DFT results

At the RPBE level, the W2MoC3(11-20) surface (space group P-62m) shows a DFT-RPBE N2 dissociation barrier starting from the gas-phase molecule of 0.13 eV, a dissociation barrier of adsorbed N2 (RPBE) of 0.92 eV, a N2 dissociation TS energy (RPBE) of 0.03 eV, an adsorption energy of intact N2 (RPBE) of -0.89 eV and a DFT-RPBE energy of side-by-side N2 dissociation products of -1.64 eV. According to RPBE, the LaNi3(0001) surface (space group R-3m) has a DFT-RPBE N2 dissociation barrier starting from the gas-phase molecule of 0.29 eV, a dissociation barrier of adsorbed N2 (RPBE) of 0.75 eV, a N2 dissociation TS energy (RPBE) of 0.29 eV, an adsorption energy of intact N2 (RPBE) of -0.46 eV and a DFT-RPBE energy of side-by-side N2 dissociation products of -0.38 eV. According to RPBE, the NdCuSi(112) surface (space group I4_1md) (remark: on the Si side of (112), nearest to Si) has a DFT-RPBE N2 dissociation barrier starting from the gas-phase molecule of 1.27 eV and a DFT-RPBE energy of side-by-side N2 dissociation products of -0.68 eV. At the RPBE level, the (0001) surface of CaTc3Co3P4 (space group P-6m2) shows a DFT-RPBE N2 dissociation barrier starting from the gas-phase molecule of 0.14 eV, a dissociation barrier of adsorbed N2 (RPBE) of 0.71 eV, an adsorption energy of intact N2 (RPBE) of -1.39 eV and a DFT-RPBE energy of side-by-side N2 dissociation products of -2.10 eV.